Computed values

r2SCAN+U+rVV10 run on TiAl2Br8 (C2/c, #15) finished: energy above hull = 0.0 meV/atom, density = 3.67 g/cm³
r2SCAN run on Cu2Si (P-62m, #189) finished: nearest neighbours (Cu–Si) = 2.43 Å
r2SCAN run on Pt2LaGe3 (I4/mmm, #139) finished: states at Fermi level with spin-orbit coupling = 0.58 per eV per atom
r2SCAN+rVV10 run on CsCeCuI6 (C2) finished: nearest neighbours (Cu–I) = 2.55 Å, nearest neighbours (Ce–I) = 3.00 Å, nearest neighbours (Cs–I) = 3.72 Å
r2SCAN run on HoLiGe (P-62m, #189) finished: reflectance (450 nm) = 54 %, reflectance (550 nm) = 48 %, reflectance (633 nm) = 50 %, reflectance (650 nm) = 50 %
r2SCAN+rVV10 run on BiCu3 (P-3m1, #164) finished: states at the Fermi level per eV per atom of its element (Cu 3d) = 0.13, states at the Fermi level per eV per atom of its element (Bi 6s) = 0.020, states at the Fermi level per eV per atom of its element (Bi 6p) = 0.78
r2SCAN+U+rVV10 run on MoCu2TlCl8 (P-1, #2) finished: net moment = 0.00 μB per atom
r2SCAN+rVV10 run on Np3LiCs3S8 (R-3m, #166) finished: net moment = 0.00 μB per atom
r2SCAN+rVV10 run on Pd2SbTe2 (P6_3/mmc, #194), 121Sb Mössbauer resonance finished: isomer shift against InSb (Sb) = -0.86 mm/s, quadrupole coupling (Sb) = -6.93 mm/s, field gradient Vzz (Sb) = 15.8 ×10²¹ V/m², field gradient's asymmetry (Sb) = 0.00
r2SCAN+rVV10 run on BaSrMgSbP (Cmc21), 121Sb Mössbauer spectrum finished: isomer shift against InSb (Sb) = 1.46 mm/s, quadrupole coupling (Sb) = 6.07 mm/s, field gradient Vzz (Sb) = -13.8 ×10²¹ V/m², field gradient's asymmetry (Sb) = 0.43
r2SCAN run on Ca3Pd4P4 (Pmmm) finished: elastic constant (C44) = 57.8 GPa, elastic constant (C55) = 40.8 GPa, elastic constant (C66) = 41.8 GPa
r2SCAN run on Ru2MnRbO8 (P-1, #2) finished: electron mass (at 14° from [1−10]) = 2.5 m_e, electron mass (at 14° from [110]) = 5.2 m_e, electron mass (at 4° from the normal to the ab plane) = 31 m_e